1. α-cristobalite SiO2(101) with 4.9 single silanols per nm², reaction O-SiHCl2* + N2O → O-SiCl2(OH)* + N2 (oxidant's insertion; following O-H* + SiHCl3 → O-SiHCl2* + HCl; the grafted Si is bonded to one O of the surface), 1.63 nm² cell: r2SCAN+rVV10 final length of the Si-O bond formed in the reaction 1.61 angstrom, final length of the H-O bond formed in the reaction 0.96 angstrom